Relaxed structures from a DFT study of these cases:
- a P vacancy with added F near the interface of pseudomorphic In0.5Ga0.5As on InP(001)
- a P vacancy near the interface of pseudomorphic In0.5Ga0.5As on InP(001)

They can include metastable forms and reference structures, such as a clean host or a free molecule. Learned potentials proposed many of the starting structures, and made any amorphous part.

A periodic cell (As56FGa24In72P39, charge +1, net moment 1 μB), relaxed in HSE06:
192
Lattice="11.8138 0 0 0 11.8138 0 0 0 35.5036" pbc="T T T"
As 4.374 1.562 0.747
As 10.28 1.562 0.747
As 1.528 4.339 0.747
As 7.434 4.339 0.747
As 4.372 7.468 0.746
As 10.281 7.47 0.746
As 1.528 10.246 0.746
As 7.435 10.247 0.747
Ga 2.951 2.952 2.223
Ga 8.857 2.951 2.223
In 5.904 5.905 2.191
In 11.811 5.905 2.191
Ga 2.95 8.858 2.222
Ga 8.858 8.859 2.223
In 5.904 11.812 2.191
In 11.811 11.812 2.191
As 1.593 1.46 3.674
As 7.5 1.46 3.674
As 4.305 4.446 3.675
As 10.212 4.446 3.674
As 1.594 7.367 3.674
As 7.5 7.367 3.674
As 4.305 10.352 3.674
As 10.212 10.353 3.675
In 5.903 2.953 5.127
In 11.81 2.954 5.128
In 5.902 8.86 5.128
In 11.81 8.86 5.127
Ga 2.95 0 5.153
Ga 8.856 0 5.154
Ga 2.949 5.908 5.154
Ga 8.857 5.907 5.153
As 4.318 1.479 6.612
As 10.224 1.48 6.612
As 1.579 4.431 6.612
As 7.487 4.43 6.611
As 4.316 7.387 6.613
As 10.225 7.386 6.612
As 1.579 10.337 6.611
As 7.486 10.337 6.612
In 5.903 0.003 8.086
In 11.809 0.002 8.084
Ga 2.949 2.956 8.069
Ga 8.855 2.956 8.071
In 5.902 5.908 8.084
In 11.81 5.909 8.087
Ga 2.947 8.864 8.072
Ga 8.855 8.862 8.069
As 1.586 1.486 9.548
As 4.31 4.426 9.549
As 7.493 7.393 9.548
As 10.215 10.334 9.549
As 7.493 1.487 9.553
As 10.216 4.428 9.552
As 1.585 7.395 9.554
As 4.309 10.336 9.551
Ga 2.947 0.007 11.006
Ga 8.855 0.003 11.007
In 5.901 2.958 11.024
In 11.808 2.955 11.02
Ga 2.951 5.912 11.004
Ga 8.853 5.911 11.006
In 5.902 8.864 11.019
In 11.802 8.864 11.025
As 4.314 1.47 12.492
As 10.224 1.466 12.49
As 7.486 4.449 12.491
As 1.578 4.451 12.482
As 4.324 7.371 12.49
As 10.211 7.378 12.495
As 1.577 10.357 12.486
As 7.483 10.354 12.489
Ga 2.947 2.971 13.921
Ga 8.854 2.957 13.922
Ga 2.951 8.866 13.912
Ga 8.84 8.866 13.936
In 5.901 0.004 13.978
In 11.808 0.003 13.981
In 5.912 5.916 13.989
In 11.804 5.912 13.97
As 1.591 1.523 15.42
As 7.497 1.511 15.422
As 4.305 4.416 15.431
As 10.209 4.414 15.423
As 1.589 7.421 15.412
As 4.303 10.306 15.42
As 10.208 10.309 15.427
As 7.491 7.422 15.463
Ga 2.957 0.016 16.829
Ga 8.847 0 16.848
Ga 2.942 5.93 16.844
In 5.904 2.961 16.915
In 11.795 2.961 16.913
Ga 8.87 5.911 16.875
In 11.804 8.853 16.91
In 5.863 8.857 16.954
As 4.378 1.368 18.336
As 10.249 1.401 18.34
As 1.575 4.508 18.346
As 7.443 10.421 18.348
As 1.493 10.481 18.314
As 7.43 4.543 18.352
As 4.293 7.296 18.419
As 10.319 7.281 18.396
In 11.795 0.043 19.939
In 2.968 2.917 19.9
In 8.831 2.957 19.897
In 8.849 8.847 19.901
In 2.955 9.024 19.88
In 5.917 11.812 19.945
In 11.812 5.789 19.959
In 5.899 5.917 19.963
F 1.432 8.282 21.315
P 1.467 1.5 21.406
P 7.372 1.495 21.407
P 4.447 4.378 21.382
P 10.325 4.379 21.439
P 7.373 7.405 21.407
P 4.446 10.34 21.438
P 10.325 10.338 21.363
In 2.917 5.789 22.844
In 2.965 0.035 22.876
In 11.799 2.916 22.921
In 5.921 2.951 22.915
In 8.856 5.915 22.865
In 5.895 8.837 22.909
In 11.809 8.992 22.884
In 8.841 11.805 22.867
P 4.363 7.344 24.296
P 10.405 7.377 24.282
P 7.384 10.322 24.347
P 10.316 1.443 24.362
P 4.442 1.476 24.367
P 1.454 4.396 24.376
P 7.397 4.444 24.353
P 1.518 10.354 24.355
In 8.857 2.948 25.837
In 0.006 5.908 25.839
In 5.883 5.901 25.809
In 2.957 8.833 25.834
In 8.893 8.846 25.797
In 5.915 11.798 25.839
In 11.809 11.802 25.841
In 2.964 2.936 25.856
P 1.473 1.46 27.303
P 7.382 1.469 27.299
P 4.432 4.431 27.301
P 10.337 4.43 27.291
P 1.475 7.376 27.305
P 7.388 7.377 27.256
P 4.431 10.32 27.29
P 10.339 10.319 27.294
In 5.907 2.946 28.78
In 11.812 2.95 28.777
In 2.955 5.901 28.788
In 8.849 5.902 28.767
In 5.921 8.85 28.763
In 11.811 8.851 28.786
In 2.955 11.795 28.781
In 8.861 11.804 28.777
P 4.423 1.475 30.24
P 10.332 1.477 30.239
P 1.48 4.416 30.245
P 7.388 4.419 30.241
P 4.435 7.388 30.238
P 10.323 7.38 30.239
P 1.48 10.32 30.248
P 7.389 10.321 30.239
In 2.953 2.945 31.742
In 8.86 2.947 31.739
In 5.907 5.901 31.706
In 11.809 5.9 31.704
In 2.959 8.852 31.742
In 8.859 8.854 31.743
In -0.001 11.809 31.706
In 5.907 11.806 31.702
P 1.469 1.45 33.194
P 7.376 1.45 33.19
P 4.434 4.446 33.191
P 10.34 4.445 33.193
P 1.47 7.356 33.189
P 7.376 7.357 33.194
P 4.436 10.354 33.193
P 10.341 10.353 33.191
In 5.906 2.949 34.647
In 11.812 2.949 34.649
In 0 8.856 34.647
In 5.906 8.856 34.65
In 2.951 5.902 34.695
In 8.859 5.902 34.698
In 2.953 11.809 34.697
In 8.858 11.81 34.696

A periodic cell (As56FGa24In72P39), relaxed in HSE06:
192
Lattice="11.8138 0 0 0 11.8138 0 0 0 35.5036" pbc="T T T"
As 4.372 1.559 0.74
As 10.278 1.558 0.741
As 1.527 4.337 0.74
As 7.432 4.336 0.739
As 4.372 7.465 0.741
As 10.279 7.465 0.74
As 1.524 10.241 0.737
As 7.433 10.244 0.741
Ga 2.95 2.951 2.219
Ga 8.856 2.95 2.219
In 5.904 5.903 2.188
In 11.811 5.904 2.187
Ga 2.949 8.857 2.218
Ga 8.857 8.857 2.219
In 5.904 11.811 2.187
In 11.811 11.809 2.187
As 1.591 1.461 3.674
As 7.498 1.461 3.674
As 4.304 4.446 3.675
As 10.211 4.446 3.673
As 1.592 7.368 3.674
As 7.499 7.368 3.674
As 4.303 10.353 3.673
As 10.211 10.353 3.675
In 5.903 2.955 5.133
In 11.81 2.957 5.133
In 5.902 8.863 5.132
In 11.81 8.863 5.133
Ga 2.949 0.002 5.158
Ga 8.855 0.003 5.158
Ga 2.948 5.91 5.159
Ga 8.856 5.909 5.157
As 4.316 1.483 6.618
As 10.222 1.484 6.617
As 1.576 4.438 6.621
As 7.485 4.435 6.617
As 4.316 7.39 6.618
As 10.223 7.39 6.618
As 1.579 10.341 6.618
As 7.484 10.343 6.618
In 5.902 0.009 8.101
In 11.809 0.009 8.096
Ga 2.948 2.962 8.082
Ga 8.854 2.962 8.084
In 5.902 5.915 8.097
In 11.808 5.919 8.104
Ga 2.949 8.868 8.085
Ga 8.855 8.87 8.082
As 1.585 1.495 9.56
As 7.491 1.497 9.566
As 4.309 4.434 9.561
As 10.213 4.434 9.564
As 1.585 7.405 9.569
As 7.491 7.402 9.56
As 4.307 10.342 9.565
As 10.215 10.344 9.56
Ga 2.945 0.015 11.028
Ga 8.857 0.015 11.026
In 5.901 2.97 11.048
In 11.809 2.967 11.042
Ga 2.947 5.915 11.028
Ga 8.851 5.922 11.026
In 5.902 8.872 11.042
In 11.812 8.889 11.046
As 4.31 1.48 12.509
As 10.226 1.48 12.508
As 1.582 4.449 12.511
As 7.479 4.467 12.514
As 4.31 7.386 12.504
As 10.23 7.385 12.496
As 1.569 10.389 12.521
As 7.487 10.366 12.502
Ga 8.861 2.977 13.947
Ga 2.936 8.878 13.943
Ga 8.87 8.881 13.937
In 5.901 0.019 13.999
In 0.001 0.054 14.041
Ga 2.942 2.958 13.971
In 0 5.925 13.999
In 5.884 5.926 14.017
As 7.498 1.53 15.431
As 10.227 4.418 15.445
As 1.589 7.431 15.447
As 7.517 7.428 15.425
As 4.288 10.333 15.433
As 10.224 10.325 15.446
As 1.577 1.564 15.522
As 4.276 4.424 15.465
Ga 8.87 0.035 16.86
In 5.892 2.968 16.934
Ga 2.896 5.91 16.919
Ga 8.871 5.921 16.872
In 5.922 8.894 16.892
Ga 2.936 11.81 16.909
In 11.79 8.847 16.959
In 0.023 3.09 17.053
As 7.467 4.515 18.343
As 4.441 7.257 18.311
As 7.413 10.491 18.328
As 4.329 1.426 18.369
As 10.307 1.395 18.354
As 10.264 7.286 18.39
As 1.545 10.372 18.422
As 1.44 4.757 18.568
In 5.915 0.074 19.95
In 2.884 3.008 19.898
In 8.902 2.973 19.907
In 3.205 8.904 19.865
In 8.821 8.902 19.855
In 5.963 5.903 19.956
In 11.805 11.803 19.976
In 11.789 6.319 20.353
P 1.47 1.495 21.404
P 7.421 1.506 21.404
P 4.496 4.362 21.363
P 10.35 4.438 21.408
F 2.686 7.412 21.417
P 7.409 7.404 21.405
P 10.322 10.292 21.379
P 4.51 10.367 21.438
In 11.765 8.491 22.524
In 5.911 2.893 22.902
In 11.812 2.969 22.871
In 8.831 5.85 22.894
In 3.192 5.861 22.902
In 5.965 8.863 22.898
In 2.898 11.758 22.866
In 8.889 11.802 22.856
P 1.388 10.124 24.136
P 4.392 1.428 24.334
P 10.362 1.46 24.334
P 1.505 4.496 24.275
P 10.315 7.348 24.326
P 7.36 4.386 24.37
P 4.498 7.404 24.39
P 7.413 10.355 24.359
In 0.02 11.689 25.697
In 8.873 2.918 25.82
In 2.94 2.956 25.782
In 11.811 5.91 25.796
In 8.878 8.847 25.808
In 2.904 8.857 25.767
In 5.893 11.799 25.82
In 5.93 5.879 25.861
P 1.461 1.416 27.2
P 7.38 1.454 27.288
P 4.417 4.405 27.288
P 10.354 4.41 27.271
P 1.477 7.368 27.279
P 7.404 7.373 27.297
P 4.404 10.309 27.259
P 10.357 10.317 27.274
In 0.007 2.899 28.717
In 5.892 8.842 28.745
In 2.946 11.806 28.731
In 8.868 11.79 28.75
In 5.905 2.934 28.761
In 2.945 5.888 28.761
In 8.879 5.885 28.761
In 0.006 8.842 28.759
P 4.417 1.463 30.223
P 10.335 1.464 30.222
P 1.472 4.384 30.21
P 7.391 4.409 30.227
P 4.42 7.373 30.229
P 10.339 7.375 30.235
P 1.485 10.324 30.224
P 7.383 10.31 30.218
In 2.95 2.936 31.72
In 8.863 2.937 31.719
In 0.004 5.878 31.681
In 5.908 5.893 31.686
In 8.856 8.845 31.72
In 2.952 8.851 31.721
In 0 11.799 31.687
In 5.906 11.797 31.681
P 1.468 1.444 33.183
P 7.375 1.443 33.176
P 4.432 4.438 33.177
P 10.34 4.436 33.182
P 1.469 7.346 33.175
P 7.375 7.351 33.182
P 4.435 10.347 33.182
P 10.338 10.345 33.179
In 5.905 2.943 34.634
In 11.812 2.942 34.639
In 11.811 8.846 34.632
In 5.905 8.851 34.639
In 2.953 5.897 34.682
In 8.859 5.897 34.684
In 2.952 11.804 34.685
In 8.858 11.804 34.683

A periodic cell (As56FGa24In72P39, charge -1, net moment 1 μB), relaxed in HSE06:
192
Lattice="11.8138 0 0 0 11.8138 0 0 0 35.5036" pbc="T T T"
As 4.375 1.556 0.744
As 10.284 1.557 0.744
As 1.53 4.333 0.745
As 7.438 4.335 0.744
As 4.377 7.464 0.745
As 10.282 7.463 0.744
As 1.531 10.242 0.744
As 7.437 10.24 0.744
Ga 2.953 2.946 2.221
Ga 8.86 2.946 2.221
In 0 5.899 2.19
In 5.907 5.899 2.191
Ga 2.953 8.853 2.221
Ga 8.859 8.853 2.221
In 0 11.807 2.19
In 5.906 11.806 2.19
As 1.595 1.456 3.672
As 7.502 1.456 3.671
As 4.307 4.44 3.671
As 10.214 4.44 3.672
As 1.595 7.363 3.671
As 7.502 7.363 3.672
As 4.307 10.347 3.672
As 10.213 10.347 3.671
In 5.904 2.948 5.132
In 11.811 2.949 5.133
In 5.904 8.855 5.132
In 11.811 8.856 5.131
Ga 2.951 5.902 5.155
Ga 8.858 5.902 5.155
Ga 2.951 11.81 5.155
Ga 8.857 11.809 5.155
As 4.318 1.473 6.609
As 10.225 1.473 6.609
As 1.58 4.428 6.61
As 7.486 4.428 6.608
As 4.318 7.38 6.609
As 10.224 7.381 6.608
As 1.579 10.336 6.607
As 7.486 10.335 6.609
Ga 2.949 2.951 8.076
Ga 8.855 2.952 8.074
In 5.902 5.904 8.095
In 11.81 5.908 8.094
Ga 2.946 8.859 8.073
Ga 8.855 8.858 8.076
In 5.902 11.812 8.095
In 11.809 11.811 8.095
As 1.585 1.485 9.549
As 7.491 1.487 9.546
As 4.308 4.422 9.547
As 10.216 4.422 9.544
As 1.583 7.397 9.547
As 7.492 7.392 9.548
As 4.306 10.327 9.544
As 10.216 10.327 9.547
Ga 8.853 0.001 11.011
In 5.899 2.955 11.036
In 11.807 2.957 11.034
Ga 2.945 5.91 11.012
Ga 8.857 5.907 11.014
In 5.895 8.859 11.034
In 11.805 8.863 11.042
Ga 2.945 11.81 11.015
As 4.313 1.458 12.483
As 10.22 1.463 12.481
As 7.485 4.45 12.485
As 1.575 4.454 12.483
As 4.311 7.368 12.487
As 10.22 7.367 12.49
As 1.575 10.358 12.494
As 7.479 10.358 12.479
Ga 2.941 2.953 13.927
Ga 8.854 2.956 13.933
Ga 2.938 8.855 13.942
Ga 8.839 8.863 13.931
In 5.898 0 13.996
In 11.808 0.018 14.002
In 5.904 5.914 13.996
In 11.812 5.915 14.004
As 1.582 1.535 15.433
As 7.494 1.512 15.426
As 4.316 4.384 15.409
As 10.205 4.401 15.423
As 1.593 7.414 15.438
As 7.483 7.43 15.432
As 4.298 10.311 15.422
As 10.194 10.32 15.406
Ga 2.93 0.001 16.86
Ga 8.848 0.005 16.869
In 5.901 2.951 16.948
Ga 2.971 5.876 16.862
Ga 8.857 5.921 16.863
In 11.78 8.882 16.924
In 11.807 2.991 16.963
In 5.867 8.86 16.957
As 10.314 7.245 18.345
As 1.566 10.395 18.335
As 4.352 1.378 18.36
As 10.264 1.389 18.36
As 7.445 4.53 18.359
As 1.498 4.602 18.377
As 4.299 7.312 18.363
As 7.432 10.435 18.36
In 2.905 2.979 19.87
In 8.909 3.006 19.94
In 5.879 5.944 19.917
In 8.877 8.818 19.853
In 0.033 11.792 19.901
In 2.569 8.554 20.04
In 5.844 11.757 19.983
In 0.308 6.308 20.111
P 10.466 4.526 21.314
P 4.317 10.191 21.322
P 1.47 1.488 21.387
P 7.38 1.483 21.374
P 4.394 4.444 21.394
P 7.382 7.398 21.387
P 10.4 10.251 21.369
In 11.782 2.965 22.825
In 8.886 5.866 22.792
F 1.543 7.343 22.813
In 5.89 8.88 22.829
In 2.981 11.781 22.796
In 8.88 11.784 22.814
In 5.905 2.945 22.861
In 11.796 8.857 23.005
In 3.044 5.804 23.092
P 4.429 1.447 24.324
P 10.339 1.457 24.317
P 7.402 4.423 24.322
P 7.394 10.327 24.32
P 1.453 4.35 24.401
P 10.301 7.332 24.365
P 4.503 7.394 24.399
P 1.511 10.361 24.359
In 0.001 0.005 25.808
In 2.968 2.891 25.837
In 8.864 2.931 25.79
In 0.001 5.888 25.825
In 5.961 5.882 25.837
In 2.962 8.85 25.82
In 8.846 8.85 25.811
In 5.92 11.801 25.792
P 1.477 1.445 27.319
P 7.388 1.462 27.283
P 4.444 4.409 27.287
P 10.335 4.404 27.293
P 1.482 7.369 27.291
P 7.403 7.372 27.32
P 4.447 10.33 27.292
P 10.341 10.326 27.282
In 0.001 2.939 28.768
In 5.916 2.935 28.761
In 2.964 5.888 28.756
In 8.877 5.885 28.777
In 0.002 8.85 28.755
In 5.91 8.85 28.768
In 2.966 11.788 28.776
In 8.865 11.8 28.757
P 4.433 1.47 30.244
P 10.333 1.467 30.243
P 1.488 4.411 30.239
P 7.392 4.406 30.245
P 4.428 7.375 30.24
P 10.344 7.379 30.244
P 1.484 10.309 30.245
P 7.395 10.32 30.242
In 2.958 2.941 31.73
In 8.864 2.938 31.734
In 0.009 5.895 31.697
In 5.91 5.894 31.694
In 2.956 8.842 31.734
In 8.866 8.848 31.73
In 0.004 11.799 31.694
In 5.913 11.801 31.697
P 1.473 1.444 33.189
P 7.38 1.444 33.195
P 4.438 4.44 33.191
P 10.347 4.44 33.189
P 1.475 7.349 33.196
P 7.38 7.351 33.189
P 4.438 10.346 33.19
P 10.346 10.347 33.192
In 0.003 2.943 34.642
In 5.908 2.943 34.644
In 0.002 8.85 34.645
In 5.909 8.849 34.642
In 2.957 5.895 34.694
In 8.863 5.896 34.689
In 2.956 11.803 34.689
In 8.863 11.802 34.692

A periodic cell (As56FGa24In72P39, charge -1, net moment 1 μB), relaxed in HSE06:
192
Lattice="11.8138 0 0 0 11.8138 0 0 0 35.5036" pbc="T T T"
As 4.378 1.552 0.74
As 10.283 1.551 0.74
As 1.532 4.328 0.741
As 7.438 4.329 0.738
As 4.377 7.457 0.739
As 10.285 7.459 0.739
As 1.531 10.235 0.737
As 7.439 10.237 0.741
Ga 2.954 2.944 2.219
Ga 8.86 2.944 2.217
In 0 5.897 2.187
In 5.907 5.895 2.187
Ga 2.952 8.85 2.217
Ga 8.861 8.851 2.218
In 0 11.802 2.186
In 5.907 11.803 2.187
As 1.59 1.458 3.673
As 7.497 1.459 3.673
As 4.303 4.444 3.675
As 10.21 4.443 3.673
As 1.59 7.365 3.674
As 7.497 7.366 3.673
As 4.302 10.349 3.672
As 10.21 10.35 3.674
In 5.9 2.953 5.135
In 11.806 2.954 5.136
In 5.898 8.86 5.136
In 11.806 8.86 5.135
Ga 2.945 0.001 5.157
Ga 8.852 0.002 5.16
Ga 2.945 5.909 5.161
Ga 8.852 5.908 5.157
As 4.308 1.484 6.617
As 10.214 1.486 6.619
As 1.568 4.44 6.619
As 7.477 4.438 6.616
As 4.306 7.393 6.621
As 10.214 7.391 6.616
As 1.569 10.347 6.615
As 7.475 10.346 6.617
In 5.891 0.011 8.105
In 11.799 0.011 8.103
Ga 2.938 2.965 8.085
Ga 8.844 2.966 8.087
In 5.892 5.916 8.102
In 11.797 5.921 8.106
Ga 2.933 8.875 8.088
Ga 8.843 8.871 8.084
As 1.57 1.504 9.561
As 7.474 1.505 9.563
As 4.294 4.439 9.56
As 10.198 4.443 9.564
As 1.562 7.418 9.566
As 7.476 7.41 9.56
As 4.29 10.35 9.564
As 10.199 10.347 9.559
Ga 2.928 0.025 11.037
Ga 8.837 0.021 11.027
In 11.794 2.978 11.049
Ga 2.93 5.932 11.024
Ga 8.834 5.93 11.035
In 5.88 8.878 11.047
In 5.882 2.974 11.055
In 11.781 8.888 11.062
As 4.288 1.494 12.516
As 10.203 1.489 12.499
As 1.557 4.483 12.5
As 7.456 4.479 12.511
As 4.292 7.391 12.503
As 10.187 7.399 12.517
As 1.551 10.387 12.514
As 7.46 10.38 12.499
Ga 8.836 2.986 13.947
In 5.875 0.02 14.012
In 11.788 0.051 14.027
Ga 2.922 3.003 13.964
In 5.87 5.94 14.03
In 11.793 5.949 14.015
Ga 2.916 8.881 13.955
Ga 8.803 8.889 13.97
As 7.469 1.544 15.43
As 10.188 4.441 15.433
As 4.27 10.329 15.439
As 10.185 10.337 15.432
As 1.558 1.583 15.46
As 4.265 4.45 15.478
As 1.575 7.442 15.461
As 7.429 7.463 15.483
Ga 2.919 0.041 16.863
Ga 8.823 0.03 16.86
Ga 8.838 5.952 16.874
In 5.88 2.988 16.953
In 11.801 3.064 16.991
Ga 2.914 5.949 16.963
In 5.774 8.863 17.028
In 11.787 8.908 16.954
As 10.237 1.442 18.323
As 1.532 10.473 18.348
As 7.395 10.457 18.331
As 4.334 1.412 18.359
As 7.418 4.574 18.361
As 10.278 7.303 18.365
As 1.455 4.657 18.487
As 4.187 7.38 18.537
In 11.776 0.046 19.904
In 2.907 2.986 19.914
In 8.851 2.996 19.914
In 8.84 8.894 19.869
In 5.88 0.014 19.958
In 5.873 5.963 19.964
In 0.002 6.131 20.229
In 2.619 8.892 20.219
P 10.352 10.32 21.338
P 7.438 1.447 21.387
P 1.485 1.467 21.402
P 4.569 4.279 21.382
P 10.358 4.394 21.432
P 7.415 7.394 21.401
P 4.447 10.312 21.406
F 1.904 6.206 21.527
In 0.252 8.642 22.289
In 8.905 11.757 22.845
In 0.011 2.905 22.886
In 6.006 2.857 22.91
In 8.907 5.904 22.885
In 5.93 8.848 22.861
In 2.971 11.773 22.88
In 3.192 5.555 23.04
P 10.507 7.416 24.178
P 1.442 10.186 24.177
P 4.454 7.338 24.33
P 7.426 10.294 24.342
P 4.46 1.429 24.362
P 10.356 1.416 24.35
P 1.492 4.319 24.424
P 7.427 4.409 24.357
In 2.926 8.832 25.747
In 8.976 8.793 25.718
In 0.042 11.684 25.723
In 8.896 2.914 25.816
In 0.009 5.916 25.764
In 5.944 5.875 25.822
In 5.941 11.756 25.812
In 2.986 2.857 25.875
P 7.453 7.359 27.246
P 1.478 1.361 27.274
P 7.407 1.436 27.287
P 4.46 4.393 27.297
P 10.379 4.408 27.267
P 1.5 7.348 27.275
P 4.438 10.273 27.255
P 10.37 10.285 27.268
In 0.027 2.899 28.722
In 8.889 5.868 28.741
In 0.025 8.818 28.747
In 5.943 8.815 28.715
In 8.893 11.766 28.737
In 5.936 2.913 28.76
In 2.973 5.874 28.751
In 2.979 11.745 28.754
P 4.44 1.441 30.225
P 10.352 1.449 30.221
P 1.497 4.379 30.216
P 7.414 4.394 30.23
P 4.455 7.361 30.219
P 10.351 7.355 30.23
P 1.499 10.284 30.241
P 7.406 10.293 30.216
In 2.969 2.918 31.713
In 8.882 2.919 31.715
In 0.018 5.867 31.676
In 5.926 5.877 31.68
In 2.979 8.821 31.72
In 8.875 8.828 31.713
In 0.018 11.782 31.681
In 5.927 11.777 31.677
P 1.482 1.431 33.182
P 7.389 1.429 33.178
P 4.446 4.424 33.177
P 10.355 4.424 33.182
P 1.484 7.33 33.178
P 7.388 7.338 33.182
P 4.45 10.332 33.182
P 10.351 10.333 33.178
In 0.011 2.93 34.636
In 5.917 2.929 34.631
In 0.011 8.835 34.628
In 5.918 8.837 34.637
In 2.965 5.881 34.681
In 8.871 5.885 34.681
In 2.965 11.791 34.681
In 8.87 11.791 34.681

A periodic cell (As56FGa24In72P39, charge -2), relaxed in HSE06:
192
Lattice="11.8138 0 0 0 11.8138 0 0 0 35.5036" pbc="T T T"
As 4.381 1.553 0.737
As 10.289 1.551 0.74
As 1.537 4.327 0.74
As 7.443 4.33 0.737
As 4.384 7.458 0.74
As 10.289 7.459 0.737
As 1.536 10.236 0.736
As 7.444 10.236 0.739
Ga 2.957 2.944 2.217
Ga 8.863 2.945 2.214
In 0.004 5.896 2.182
In 5.911 5.895 2.186
Ga 2.956 8.851 2.214
Ga 8.864 8.851 2.215
In 0.004 11.802 2.184
In 5.91 11.803 2.182
As 1.59 1.462 3.67
As 7.497 1.461 3.669
As 4.303 4.446 3.672
As 10.21 4.446 3.669
As 1.59 7.368 3.669
As 7.497 7.369 3.67
As 4.303 10.353 3.669
As 10.21 10.353 3.671
In 5.898 2.955 5.132
In 11.804 2.957 5.133
In 5.896 8.863 5.133
In 11.804 8.862 5.132
Ga 2.944 0.006 5.154
Ga 8.85 0.005 5.156
Ga 2.943 5.912 5.157
Ga 8.85 5.911 5.154
As 4.303 1.49 6.612
As 10.209 1.491 6.613
As 1.562 4.447 6.614
As 7.472 4.445 6.609
As 4.301 7.399 6.615
As 10.208 7.397 6.61
As 1.564 10.355 6.608
As 7.47 10.352 6.612
In 5.883 0.016 8.103
In 11.793 0.017 8.101
Ga 2.931 2.972 8.082
Ga 8.836 2.973 8.082
In 5.885 5.922 8.1
In 11.788 5.927 8.103
Ga 2.926 8.884 8.082
Ga 8.836 8.877 8.081
As 1.56 1.513 9.555
As 7.464 1.516 9.554
As 4.282 4.449 9.553
As 10.187 4.449 9.557
As 1.549 7.433 9.553
As 7.466 7.419 9.554
As 4.279 10.358 9.557
As 10.19 10.354 9.551
Ga 2.917 0.034 11.036
Ga 8.826 0.03 11.02
In 11.782 2.986 11.048
Ga 2.912 5.946 11.013
Ga 8.822 5.938 11.033
In 5.867 8.886 11.047
In 5.87 2.983 11.052
In 11.771 8.898 11.063
As 4.273 1.508 12.509
As 10.188 1.496 12.49
As 1.54 4.503 12.486
As 7.439 4.49 12.505
As 4.267 7.404 12.49
As 10.177 7.405 12.507
As 1.536 10.403 12.511
As 7.446 10.394 12.485
Ga 8.821 2.993 13.943
In 5.861 0.033 14.008
In 11.774 0.068 14.034
Ga 2.9 3.024 13.956
In 5.837 5.948 14.021
In 11.776 5.958 14.022
Ga 2.899 8.894 13.958
Ga 8.788 8.899 13.958
As 7.451 1.557 15.425
As 10.164 4.448 15.428
As 7.392 7.482 15.448
As 10.17 10.342 15.418
As 4.251 10.354 15.429
As 1.531 1.625 15.452
As 4.239 4.461 15.476
As 1.559 7.452 15.458
Ga 2.884 0.073 16.845
Ga 8.784 5.967 16.842
Ga 8.814 0.039 16.852
In 5.853 2.997 16.957
In 11.782 3.1 17.022
Ga 2.895 5.964 16.982
In 5.76 8.883 17.017
In 11.76 8.91 16.963
As 10.224 1.441 18.32
As 10.228 7.274 18.314
As 1.539 10.481 18.311
As 7.381 10.476 18.32
As 4.309 1.426 18.365
As 7.392 4.578 18.358
As 1.409 4.716 18.528
As 4.174 7.418 18.523
In 8.835 8.889 19.838
In 11.776 0.021 19.887
In 2.859 3.004 19.91
In 8.818 2.977 19.914
In 5.874 0.026 19.965
In 5.85 5.995 19.951
In 2.6 8.93 20.249
In 11.719 6.234 20.286
P 10.374 10.276 21.323
P 1.483 1.444 21.392
P 7.403 1.463 21.401
P 4.456 4.385 21.395
P 10.325 4.351 21.402
P 7.425 7.385 21.39
P 4.482 10.318 21.407
In 0.32 8.497 22.161
In 8.918 11.745 22.821
In 0 2.889 22.859
In 5.943 2.906 22.891
In 8.915 5.878 22.879
In 5.964 8.85 22.861
In 2.971 11.745 22.881
F 1.798 7.093 22.984
In 3.236 5.616 23.23
P 10.495 7.41 24.166
P 1.432 10.161 24.154
P 10.372 1.392 24.346
P 7.457 10.294 24.349
P 4.462 1.42 24.356
P 1.499 4.25 24.445
P 7.428 4.388 24.357
P 4.607 7.348 24.447
In 0.02 5.908 25.717
In 2.941 8.828 25.709
In 8.996 8.772 25.713
In 0.08 11.664 25.706
In 8.912 2.893 25.799
In 5.955 11.753 25.8
In 2.996 2.815 25.895
In 6.038 5.853 25.898
P 1.484 1.337 27.301
P 7.421 1.427 27.288
P 4.477 4.375 27.307
P 10.395 4.397 27.256
P 1.516 7.334 27.251
P 7.51 7.364 27.306
P 4.452 10.269 27.253
P 10.39 10.278 27.264
In 0.035 2.894 28.715
In 2.982 5.869 28.733
In 0.047 8.805 28.724
In 5.954 8.817 28.716
In 8.911 11.754 28.726
In 5.951 2.899 28.763
In 8.937 5.849 28.76
In 3.001 11.728 28.757
P 4.455 1.431 30.236
P 10.362 1.441 30.223
P 1.51 4.374 30.215
P 7.43 4.384 30.237
P 4.463 7.353 30.217
P 10.386 7.352 30.243
P 1.511 10.268 30.242
P 7.421 10.291 30.222
In 2.98 2.914 31.706
In 8.894 2.909 31.715
In 0.041 5.859 31.681
In 5.937 5.871 31.671
In 2.991 8.811 31.717
In 8.891 8.821 31.706
In 0.03 11.773 31.671
In 5.943 11.77 31.679
P 1.49 1.426 33.179
P 7.399 1.425 33.185
P 4.456 4.422 33.176
P 10.366 4.42 33.184
P 1.498 7.326 33.188
P 7.399 7.335 33.179
P 4.459 10.327 33.184
P 10.363 10.33 33.18
In 0.02 2.924 34.632
In 5.924 2.928 34.628
In 0.02 8.832 34.627
In 5.928 8.832 34.632
In 2.978 5.876 34.682
In 8.88 5.881 34.675
In 2.973 11.788 34.675
In 8.881 11.786 34.679
